PET-OMat-S (machine-learned potential) run on Ti2CrAg (P4/mmm), (110) surface, 6.4 Å film finished: surface energy = 1.83 J/m^2
GGA-PBEsol run on NbRuCo (P63/mmc) finished: mean atomic volume = 13.4 Å3/atom
PBEsol+DMFT run on Mn5Si3-type Zr₅Si₃ (P6₃/mcm), substitutional chromium on the zirconium site (Cr_{Zr}) (8-fold site), substituted fraction x = 1/20 finished: largest long-lived d-shell local moment in the paramagnetic state = 0.532 μB, highest instantaneous on-site magnetic moment of the d electrons = 2.112 μB
GGA-PBEsol run on SnMg₇ (I4/mmm), substitutional indium on the tin site (In_{Sn}), substituted fraction x = 1/9 finished: D(E) averaged from about 0.4 eV below to about 0.4 eV above EF = 0.396 states/eV per atom
GGA-PBEsol run on SnCr₂MnO₆ (R3), substitutional iron on the chromium site (Fe_{Cr}) (site 2 of 2), substituted fraction x = 1/8 finished: net spin magnetisation per cell = 6 μB, highest spin magnetic moment among all atomic sites = 4.059 μB
PET-MAD-S 1.6 (machine-learned potential) run on Mg2BiN (R-3m), (11-20) surface, 4.9 Å film finished: surface energy = 1.10 J/m^2
EAM (force field) run on Al₆NiTa (C2) finished: highest Γ-point phonon frequency of the simulation cell = 307.1 1/cm
GGA-PBEsol run on BiCaS₂Br (C2/m), (010) surface plane, thickness t = 4.0 Å finished: ionisation energy = 6.32 eV
MACE-MPA-0 (machine-learned potential) run on Sn₂WTa₅ (P4̄m2) finished: modulus of rigidity (Hill average) = 71.59 GPa, polycrystalline Young's modulus (Hill) = 192.9 GPa, highest Γ-point phonon frequency of the simulation cell = 153.2 1/cm, enthalpy of mixing ΔH_mix from the Pm3̄n end members W₃Sn and Ta₃Sn = -41.86 meV atom⁻¹, Poisson's ratio (Hill) = 0.347, vL (polycrystal) = 4.499 km/s
HISS+SOC run on RuLaSi₂ (P2₁/m), (010) surface plane, thickness t = 6.1 Å finished: work function φ = 3.79 eV
r²SCAN run on Ni₃CoY₂As₄ (C222), substitutional iron on the nickel site (Fe_{Ni}) (5-fold site), substituted fraction x = 1/9 (remark: doubtful) finished: energy of substitution = 0.94 eV
PET-OMAD-S (machine-learned potential) run on Zn₃HfMg₂ (P4/mmm) finished: lowest zone-centre optic mode frequency (negative when imaginary) = 85.78 1/cm
GGA-PBEsol run on K₄H₃F (I4/mmm), (100) surface plane, thickness t = 11.0 Å finished: calculated band-gap energy = 3.07 eV
PET-MAD-S 1.6 (machine-learned potential) run on Ga₂Ir₂La (I4/mmm), substitutional tin on the gallium site (Sn_{Ga}), substituted fraction x = 1/10 finished: energy of substitution = 0.67 eV
optB88-vdW run on PdTeI₂ (P2₁/m), 2D slab, thickness of 2 layers (remark: doubtful: the gap is so narrow that the bands may be crossed or inverted) finished: calculated band-gap energy = 0.09 eV
DFT-LDA run on InCr₂Cl₆ (P3̄1m) finished: D(E) averaged from about 0.2 eV below to about 0.2 eV above EF = 0.728 states/eV per atom, spin polarisation near the Fermi level = 100 %, highest spin magnetic moment among all atomic sites = 3.571 μB